## splitting of Al(CH3)2Cl2* into Al(CH3)Cl2* and CH3* on the Ni2Al3(10-11) surface with aluminum as the outermost layer
optB88-vdW//rev-vdW-DF2 results
remark: this method puts whole depositions too far uphill
surface reaction energy ΔE, each adsorbate in its own cell: -0.76 eV

## PF* → F* + P* on Co/Si-terminated CoSi2(110)
RPBE//rev-vdW-DF2 results
remark: not checked against measurements
surface reaction energy ΔE, each adsorbate in its own cell: -1.27 eV

## the reaction CHCCHC* → CCHCC* + H* on Al/Cu-terminated θ-CuAl2(101)
rev-vdW-DF2 results
remark: not checked against measurements
surface reaction energy ΔE, each adsorbate in its own cell: 0.47 eV

## amorphous SiO2 with 4.1 × 10¹⁴ OH groups/cm², reaction O-H* + O-Al(OiPr)2* → (O)2Al(OiPr)* + iPrOH (later ligand exchange; following O-H* + Al(OiPr)3 → O-Al(OiPr)2* + iPrOH; the grafted Al is bonded to one O and one OH of the surface), computational cell spanning 1.45 nm^2
HSE06-D3(BJ)//r2SCAN+rVV10 results
remark: not checked against measurements; one patch of a glass that a learned potential made
ΔE_rxn (to separated products): 1.72 eV
E_rxn to the separated products, at the best site found: 1.46 eV
ΔE_rxn to the adsorbed products, prior to product desorption: -0.19 eV
ΔE_des (gaseous product): 1.91 eV

## H-covered Ge(110) with one adatom bound to each topmost Ge, etch step (*Ge)(*GeH)2GeH + Br2(g) → (*GeH)2GeHBr + *GeBr (Br2 breaking the Ge-Ge back bond), lateral cell size: 1.36 nm²
HSE06-D3(BJ)//r2SCAN+rVV10 results
remark: not checked against measurements
E(product) − E(separated reactants): -1.64 eV

## reaction Al(dmap)Cl* → AlCl* + dmap* on Al-terminated NiAl(100), dmap: 1-dimethylamino-2-propoxide
optB88-vdW//rev-vdW-DF2 results
remark: this method puts whole depositions too far uphill
surface reaction energy ΔE, each adsorbate in its own cell: -0.20 eV

## reaction Ru(cyclo[C(CH2CH2)CHCHCHCH])(EtCp)* → Ru(EtCp)* + cyclo[C(CH2CH2)CHCHCHCH]* on Al/Ru-terminated RuAl(110)
rev-vdW-DF2 results
remark: this method puts whole depositions too far uphill; an adsorbate's ring lies on the surface, and has nearly left its metal
surface reaction energy ΔE, each adsorbate in its own cell: -0.63 eV

## NiSi(010) surface step CH2C(CH2)NH(ad) → CH2C(CH2)N(ad) + H(ad) (Ni/Si-terminated, cell edges b < a < c)
optB88-vdW//rev-vdW-DF2 results
remark: not checked against measurements
surface reaction energy ΔE, each adsorbate in its own cell: 0.03 eV